Computed values

mTASK gives RbSrTlCl6 in P312 an effective mass of electrons of 2.70 m_0. LDA (VWN) gives MoZrS3Te in P3m1 a magnetic moment per atom of 0.00 μB/atom. hybrid DFT (HSE06) predicts that ZnNa2KH5 in Immm (-1.5% biaxial strain in the (001) plane, other dimensions held) has a calculated energy gap of 1.92 eV. DFT (PBEsol) gives Ti3AuN in P63/mmc a ΔE_f of -1.05 eV per atom.